Computed values

- a layer of atomic H on the W(110) surface, 10.5 H atoms/nm²: BEEF-vdW on rescaled rev-vdW-DF2 geometries (remark: the same calculation in rev-vdW-DF2 missed its lab check on pure metals) average adsorption energy per hydrogen atom relative to ½ H$_{2}$(g), exothermic adsorption negative -0.58 eV
- layer of atomic H on the (100) facet of Cu, hydrogen coverage 15.4 nm⁻²: rev-vdW-DF2 (remark: this method missed its lab check on pure metals) average adsorption energy per hydrogen atom relative to ½ H$_{2}$(g), exothermic adsorption negative -0.02 eV